First-principles data

Task: estimate the DFT-HSE06 result for Si on Zr's site next to Si on Zr's site in monoclinic ZrO2 (P21/c) (charge +1, spin 1/2, about C1 symmetry, nucleus: Zr with 7 O at 2.04 to 2.37 Å, 2.16 Å from the atom with the most spin) (remark: the isotropic part is numerically unsure by about 3 MHz; the isotropic part lacks core polarization).
Answer: a_iso(⁹¹Zr) 8.94 MHz